Calculated properties

We ran HSE06 ΔSCF on r²SCAN+rVV10 geometries on a C atom (in C12H33N4Ti; bonded to 2 H, N and C; C-N 1.46 Å, C-C 1.53 Å; one of 3 alike) of reacted Ti(NEtMe)4 (turned into C12H33N4Ti (with H from the slab, on O)) on OH-terminated α-cristobalite SiO$_{2}$(101) bearing 4.9 single Si–OH groups per square nanometer (θ = 0.61 nm⁻²) (remark: its lab check passed, but had no case like this; other products may be lower) and found that its C 1s BE (vs. E$_{vac}$ of the adsorbate-free surface, one-point calibration to experiment) is 290.84 eV.